1. bare Cu(111), inhibitor layer of methanethiol (bound by MeSH → CH3S* + ½ H2), 1.48 nm² cell: r²SCAN+rVV10 (remark: this method missed its lab check on layers' densities and losses) differential reaction energy per molecule between coverages of 4 and 4.7 nm⁻² -1.22 eV, differential reaction energy per molecule between coverages of 4.7 and 5.4 nm⁻² -1.30 eV, differential reaction energy per molecule between coverages of 5.4 and 6.1 nm⁻² -1.31 eV, differential reaction energy per molecule between coverages of 6.1 and 6.7 nm⁻² 0.19 eV
2. bare Co(0001) substrate, ordered monolayer of the sulfonic acid C18H38O3S (R-SO3H → RSO3* + ½ H2, R = octadecyl): BEEF-vdW on rev-vdW-DF2 geometries (remark: not checked against measurements; a small difference, which magnifies errors) differential reaction energy per molecule from 3.17 to 3.81 molecules/nm² (negative = favorable) 0.4 eV, differential reaction energy per molecule from 3.81 to 4.76 molecules/nm² (negative = favorable) -2.8 eV
3. clean monoclinic WO$_{3}$(001), ordered monolayer of the alcohol C8H18O (R-OH → RO* + H*, R = octyl, H* on a surface anion): rev-vdW-DF2 (remark: not checked against measurements; a small difference, which magnifies errors; at one density or more, protons moved, so the layer isn't quite the equation's product) differential reaction energy per molecule from 1.84 to 3.69 molecules/nm² (negative = favorable) -1.8 eV
4. bare wurtzite ZnO(10-10), ordered monolayer of the phosphonic acid C4H11O3P (R-PO(OH)2 → RPO3H* + H*, R = butyl, H* on a surface anion): BEEF-vdW on rev-vdW-DF2 geometries (remark: not checked against measurements; a small difference, which magnifies errors; at one density or more, a proton has passed between the heads, so the equation gives their average form) differential reaction energy per molecule from 2.98 to 3.98 molecules/nm² (negative = favorable) -1.5 eV